DFT results

Ag8In3 [C2/m], (110) surface, 7.4 Å film | DFT-PBEsol | work function φ 4.4 eV
chromium tetraboride [Immm, orthorhombic] | r2SCAN-L | mean density of states in a window of roughly ±0.4 eV centred on EF 0.142 states/eV per atom
(10-10) Nb2V3Fe surface [P63/mmc, hexagonal], 8.6 Å slab | DFT-PBEsol | mean density of states in a window of roughly ±0.2 eV centred on EF 1.244 states/eV per atom
TiSnS2Se2 [Imm2, orthorhombic] | r2SCAN-L | mean density of states in a window of roughly ±0.4 eV centred on EF 0.231 states/eV per atom
TlMo2O2Cl7 [Pmmn], neutral Cl vacancy (site 2 of 3), 24-atom cell | hybrid DFT (HSE06) (remark: doubtful) | calculated largest Eg near the Fermi energy 0.777 eV
Ca8Mg5Zn [Cmmm, orthorhombic] | DFT (r2SCAN) | density 1.865 g cm⁻³ | average nearest-neighbor distance ⟨dNN⟩ 3.287 angstrom | unit cell dimension a 5.387 angstrom | b-axis length 31.14 angstrom | lattice parameter c 5.386 angstrom | avg. distance from Mg to its 12 NNs 3.454 angstrom
(100) IrPdGe surface [P4/nmm, tetragonal], 7.7 Å slab | DFT (r2SCAN) | specific surface energy 1.5 J/m^2
Mn2Ga [Fmmm, orthorhombic] | hybrid DFT (HSE06) | calculated energy gap 0.0 eV; vs experimental value: Mn2Ga (tetragonal DO22, I4/mmm): band gap = 0 eV (a metal, no gap)
Bi3SbSTe5 [Cm, monoclinic], neutral Cu interstitial defect (Cu_{i}), relative to the pure elements, supercell of 30 atoms | rVV10 | E_form 1.1 eV
Sc4C2F [R-3m] | DFT-PBEsol | lowest zone-center optical phonon frequency (negative if imaginary) 50.98 1/cm
SrAu2In [R-3m, rhombohedral], Pb-for-In substitution (PbIn), 1 in every 8 substituted | HISS | mean density of states in a window of roughly ±0.4 eV centred on EF 0.381 states/eV per atom
(100) Mn2Ga3 surface [P4/m, tetragonal], 9.0 Å slab | DFT (r2SCAN) | work function φ 4.4 eV
(010) CuHgO2 surface [C2/m, monoclinic], 7.5 Å slab | DFT-PBEsol | specific surface energy 1.3 J/m^2
Al2TeSe4 [I4/m, tetragonal] | MS-B86bl | V/N 29 Å3/atom
Hf4MoGe3 [C2/c, monoclinic], Zn-for-Ge substitution (ZnGe) (next to 2 Ge and 8 Hf), 1 in every 12 substituted | r2SCAN+SOC | mean density of states in a window of roughly ±0.4 eV centred on EF 0.550 states/eV per atom
AgZnGa, (11-20) film, about 9 Å thick, with Cu for the outermost Ag | hybrid DFT (HSE06) (remark: doubtful) | work function φ 4.3 eV
AcOH [R-3m, rhombohedral] | DFT-PBEsol | unit cell dimension a 4.163 angstrom | lattice parameter c 20.62 angstrom | density 7.856 g cm⁻³ | average nearest-neighbor distance ⟨dNN⟩ 2.538 angstrom | shortest interatomic contact 2.486 angstrom
CrV2S4 [P-1, triclinic], P-for-S substitution (P_{S}) (5-fold site), 1 in every 16 substituted | DFT-PBEsol | substitution energy E_sub 0.9 eV
Cr3Rh4 [I4/mmm] | DFT (r2SCAN) | mean density of states in a window of roughly ±0.2 eV centred on EF 0.902 states/eV per atom
rhombohedral BiFeO3 [R3c] | rev-vdW-DF2 | calculated largest Eg near the Fermi energy 0.811 eV | calculated energy separation between the highest filled and lowest empty states 0.811 eV
Ga2Al3N4P [I-4m2, tetragonal] | mBJ | calculated largest Eg near the Fermi energy 0.770 eV | calculated energy separation between the highest filled and lowest empty states 0.770 eV
Nb8CN3 [P-3m1, trigonal], Cl-for-N substitution (ClN) (site 2 of 2), 1 in every 12 substituted | BEEF-vdW | mean density of states in a window of roughly ±0.4 eV centred on EF 0.484 states/eV per atom
Sc4IrRh3Pt4Zn4 [P-43m] | PET-OMat-S (machine-learned potential) | B0 155 GPa
dicalcium manganate [Cmce, orthorhombic] | DFT-PBEsol (remark: not the ground state) | highest spin moment of any atom 2.615 μ_B; vs experimental value: Ca2MnO4 (K2NiF4 type): ordered moment = 2 μB (for Mn, neutron diffraction)
(101) NbAu4 surface [I4/m, tetragonal], 10.5 Å slab | WC (remark: doubtful: it includes the strain energy of another functional's geometry) | specific surface energy 1.8 J/m^2
MgPd2Cu [Fm-3m], (110) surface, 6.4 Å film | hybrid DFT (HSE06) (remark: doubtful) | work function φ 4.3 eV
(0001) Rh4NiSi2 surface [R-3m, rhombohedral], 13.1 Å slab | hybrid DFT (HSE06) (remark: doubtful) | work function φ 4.4 eV
Ti6V6CrCu2 [Fmmm] | MACE-MPA-0 (machine-learned potential) | shear sound speed (polycrystalline) 2.254 km s⁻¹ | Debye characteristic temperature from elastic data 311.9 K
HfZr2C3 [P-3m1, trigonal] | DFT (r2SCAN) | V/N 13 Å3/atom
MgGa2Te4 [I-42m], (101) surface, 10.7 Å film | DFT-PBEsol | calculated energy gap 1.1 eV
CeH2P2O6 [P-3m1, trigonal] | DFT (LDA) (remark: doubtful: it includes the strain energy of another functional's geometry) | E_f -2.3 eV per atom
ZrCr6P4 [P-6m2, hexagonal] | v2-sregTM | mean density of states in a window of roughly ±0.4 eV centred on EF 1.032 states/eV per atom